Computed values

We ran r2SCAN+rVV10 on one Br atom on free-standing monolayer h-BN with a six-atom hole (one ring) whose 6 rim atoms each carry one H (remark: the atom probably desorbs more easily than it passes) and found that its zero-point correction to the barrier to pass through the sheet from where it lands is 0.01 eV. When a single H atom on suspended graphene containing a Stone–Wales defect is calculated with r2SCAN+rVV10 (remark: bonds of the sheet break open; the atom probably desorbs more easily than it passes), the zero-point correction to the barrier to pass through the sheet from where it lands is -0.01 eV. We ran r2SCAN+rVV10 on one Se atom on free-standing monolayer 1H-MoS2 with two S vacancies, one in each face and as close as they can be (remark: bonds of the sheet break open; only between two bound sites, not for getting free; assumes that the spin changes freely) and found that its zero-point correction to the barrier to pass through the sheet from where it lands is 0.00 eV.